Calculated properties

compound & symmetry & case & theory & electronic DOS in a window of about ±0.2 eV centered on the Fermi energy [states/eV per atom] & near-EF spin polarization [%] & largest single-site spin moment (m_max) [μB] \\
\hline
VSnS2Se2 & P-3m1 & -2% biaxial strain in the (0001) plane & LDA & 0.342 & 27.91 & 0.896 \\